{"formula": "NbPd", "sg": "P4/mmm, #123", "case": "(110) surface plane, film 11.8 angstroms in thickness", "xc": "LDA", "density of states N(E) averaged over approximately E_F ± 0.2 eV [states/eV per atom]": 0.887}
{"formula": "SrNiGe₂", "sg": "P2/m, #10", "case": "neutral V_Ge defect (site 3 of 3), 32-atom cell, chemical potentials of the pure elements", "xc": "HSE06", "remark": "doubtful: it includes the strain energy of another functional's geometry", "E_form [eV]": 1.8}
{"formula": "Ti₃Rh₄Ni", "sg": "P4/mmm, #123", "xc": "r2SCAN", "V/N [Å³/atom]": 14}
{"formula": "ordered K₂CuAs₀.₅Sb₀.₅", "sg": "Amm2, #38", "xc": "PBEsol", "bulk modulus B_0 [GPa]": 21}
{"formula": "Cu₂CdGeSeTe₃", "sg": "Cm, #8", "xc": "HSE06", "shortest interatomic distance [Å]": 2.417}
{"formula": "Li₂CaGe", "sg": "Fm-3m, #225", "case": "Cd_Li defect, 1 out of 32", "xc": "MS1", "calculated energy of the lowest unoccupied state relative to the highest occupied state [eV]": 0.000}
{"formula": "HfTaGe", "sg": "I4/mmm, #139", "case": "Zn_Ge defect, 1 out of 10", "xc": "r2SCAN", "density of states N(E) averaged over approximately E_F ± 0.4 eV [states/eV per atom]": 0.506}
{"formula": "Mg₂La₃Ag", "sg": "P4/mmm, #123", "case": "Cu_Ag defect, 1 out of 4", "xc": "r2SCAN+SOC", "energy of substitution [eV]": 0.4}
{"formula": "Ta₁₆Ru₂C₉", "sg": "C2/m, #12", "case": "mid pair", "xc": "r2SCAN+SOC", "density of states N(E) averaged over approximately E_F ± 0.4 eV [states/eV per atom]": 0.359}
{"formula": "TiCo₂NiSi₂", "sg": "Pmn2₁, #31", "xc": "PBEsol", "remark": "without LO-TO splitting", "highest-frequency Γ mode without LO–TO splitting [cm⁻¹]": 466}
{"formula": "ordered Mg₀.₆Zn₀.₄", "sg": "C2/m, #12", "case": "Al_Zn defect, 1 out of 12", "xc": "HSE06", "energy of substitution [eV]": 0.3}
{"formula": "Rb2TiF5", "sg": "Immm", "xc": "PBEsol", "V/N [Å³/atom]": 18}
{"formula": "Ba₂SrPd₄Sn₃", "sg": "P-4m2, #115", "case": "neutral V_Pd defect (site 2 of 3), 30-atom supercell", "xc": "r2SCAN", "mean outward relaxation of the nearest neighbours around the defect [Å]": -0.004, "maximum atomic displacement in the host lattice [Å]": 0.150}
{"formula": "Ti₄GaGeN₂", "sg": "P-6m2, #187", "case": "(11-20) surface plane, film 4.5 angstroms in thickness", "xc": "LDA", "remark": "doubtful: it includes the strain energy of another functional's geometry", "surface energy γ [J/m2]": 2.4}
{"formula": "cubic antiperovskite Ba₃SnO", "xc": "PBEsol", "calculated energy of the lowest unoccupied state relative to the highest occupied state [eV]": 0.000}
{"formula": "Ti₂MoAl", "sg": "P4/mmm, #123", "xc": "OFR2", "density of states N(E) averaged over approximately E_F ± 0.2 eV [states/eV per atom]": 0.654, "mean magnitude of the group velocity on the Fermi surface [10⁵ m/s]": 3.609}
{"formula": "ordered Sn₀.₅Ge₁.₅C", "sg": "P3m1, #156", "case": "neutral V_C defect (next to 1 Ge and 3 Sn), 24-atom supercell", "xc": "HSE06", "density of states N(E) averaged over approximately E_F ± 0.4 eV [states/eV per atom]": 0.198}
{"formula": "IrPdCo₂Si₂", "sg": "P4mm, #99", "xc": "r2SCAN", "V/N [Å³/atom]": 12}
{"formula": "Cu₂Al₃", "sg": "P-3m1, #164", "case": "Fe_Cu defect, 1 out of 12", "xc": "r2SCAN", "density of states N(E) averaged over approximately E_F ± 0.4 eV [states/eV per atom]": 0.248}
{"formula": "LiBr", "sg": "F-43m, #216", "measured": "LiBr (rock salt, Fm-3m): band gap 7.6 eV (mostly low-temperature values)", "xc": "HSE06", "calculated largest energy gap near the Fermi level [eV]": 6.199, "calculated energy of the lowest unoccupied state relative to the highest occupied state [eV]": 6.199}
{"formula": "SrMgZn₂Si₂", "sg": "P-3m1, #164", "case": "(11-20) surface plane, film 4.2 angstroms in thickness", "xc": "r2SCAN", "average nearest-neighbor distance ⟨d_NN⟩ [Å]": 2.623, "slab thickness d between the centres of the outermost atoms [Å]": 2.839, "shortest interatomic distance [Å]": 2.458}
{"formula": "Cs2ThCl6", "sg": "Fm-3m", "case": "Ba substituting for Cs, 1 in 8", "xc": "AM05", "net spin magnetization integrated over the cell [μB]": 0.996, "maximum site-projected spin moment [μB]": 0.193}
{"formula": "SrCa4MgO6", "sg": "C2/m", "xc": "r2SCAN", "remark": "doubtful", "electron effective mass m* [mₑ]": 0.61}
{"formula": "MgRu₂Al₃", "sg": "P4/mmm, #123", "case": "(110) surface plane, film 8.7 angstroms in thickness", "xc": "r2SCAN+D3(BJ)-ATM+SOC", "surface energy γ [J/m2]": 2.0}
{"formula": "TaNb₂Mo₉", "sg": "Immm, #71", "xc": "r2SCAN", "theoretical density [g cm⁻³]": 10.56, "average nearest-neighbor distance ⟨d_NN⟩ [Å]": 2.753, "cell parameter a [Å]": 4.498, "unit-cell parameter b [Å]": 6.369, "unit-cell parameter c [Å]": 13.50, "average bond length from Nb to its 8 closest atoms [Å]": 2.755}
{"formula": "CaZrCu2", "sg": "P4/mmm", "case": "neutral Ca-on-Zr antisite, 32-atom cell", "xc": "r2SCAN", "mean outward relaxation of the nearest neighbours around the defect [Å]": 0.150, "maximum atomic displacement in the host lattice [Å]": 0.154}
{"formula": "ordered Cd₀.₂₅Zn₀.₇₅Se", "sg": "Cm, #8", "case": "Al_Zn defect (site 1 of 3), 1 out of 12", "xc": "optB86b-vdW", "remark": "doubtful: it includes the strain energy of another functional's geometry", "energy of substitution [eV]": 0.6}
{"formula": "CsCl₂", "sg": "I4/mmm, #139", "xc": "HSE06", "calculated largest energy gap near the Fermi level [eV]": 4.105, "calculated energy of the lowest unoccupied state relative to the highest occupied state [eV]": 4.105}
{"formula": "TiMo₅PtAl", "sg": "Pmm2, #25", "xc": "PBEsol", "bulk modulus B_0 [GPa]": 242}
{"formula": "La₃PdGe₃", "sg": "Imm2, #44", "case": "(010) surface plane, film 10.8 angstroms in thickness", "xc": "r2SCAN+D3(BJ)-ATM", "remark": "doubtful: it includes the strain energy of another functional's geometry", "surface energy γ [J/m2]": 1.5}
{"formula": "YZr₅In₆", "sg": "Immm, #71", "case": "(001) surface plane, film 6.7 angstroms in thickness", "xc": "r2SCAN", "surface energy γ [J/m2]": 1.4}
{"formula": "Sc4ZrN4", "sg": "I4/m", "xc": "BEEF-vdW", "calculated electronic band gap [eV]": 0.0}